- double perovskite Sr2CdWO6 (P2_1/c, #14): r²SCAN average self-force constant of Sr 109 N/m, average self-force constant of Cd 152 N/m, average self-force constant of W 594 N/m, average self-force constant of O 190 N/m